Computed values

| crystal | symmetry | case | theory | remark | result | measured |
|---|---|---|---|---|---|---|
| Pt(553) surface | Fm3̄m | vicinal to (111), no surface reconstruction | RPBE on rescaled PBEsol geometries | not checked against measurements | work function 5.35 eV | Pt (fcc, Fm-3m): work function = 5.6 eV |
| Cu(100) with 1/4 ML of substitutional Bi in the topmost layer | - | - | r2SCAN+rVV10 | the added element's arrangement is assumed | work function 4.19 eV | - |
| SnCu₃(011) surface | Pmmn | D0a structure, axes b < c < a, 16.0 Å slab, relaxed in the 1×1 cell, cut between atomic planes 0.61 Å apart, with Cu outermost on both sides | r²SCAN | - | work function 4.35 eV | - |
| TiN(243) surface | Fm3̄m | unreconstructed, vicinal to Ti-terminated (111), second-lowest-energy step-edge termination (PBEsol, midway chemical potentials), least-coordinated atom Ti with 2 neighbours, stoichiometric | r2SCAN+rVV10 on rescaled PBEsol geometries | not checked against measurements; run without spin, though a magnetic state lies lower | work function 4.00 eV | TiN (Fm-3m): work function = 3.74 eV (approximate value) |
| Rh | Fm3̄m | (7 5 1̄)-oriented surface, vicinal to (110), no surface reconstruction | RPBE on rescaled PBEsol geometries | not checked against measurements | work function 4.44 eV | - |
| Ru | P63/mmc | cleavage through a sheet of interstitial H in the (0001) plane, 5.26 H per nm² or 1 per 3 primitive cells of the plane, neutral cell, cut between atomic planes 2.13 Å apart, with H on the relaxed surface after cleaving | r²SCAN | - | work function (of the face with H) 5.11 eV | - |
| ZrB₂(101̄0) surface | P6/mmm | AlB₂ structure, slab thickness 16.5 Å, relaxed in a 1×1 cell, interlayer spacing 0.91 Å at the cut, B and Zr terminations on opposite surfaces | r²SCAN | r2SCAN probably overstates the clean faces' magnetism | work function (on the side cut with B outermost) 4.84 eV; work function (on the side cut with Zr outermost) 3.88 eV | - |
| Y(0001) surface | P6₃/mmc | relaxed 1×1 slab, 17.1 Å thick, cleaved across a 2.85 Å interlayer gap | r²SCAN | a lower, probably false magnetic state was set aside | work function 3.24 eV | Y (hcp, P63/mmc): work function = 3.1 eV (polycrystal) |